r2SCAN predicts that Heusler HoPd2Sn(1 1 1) (outermost layer a half layer of Sn, subsurface Pd) has a workfunction of 4.52 eV.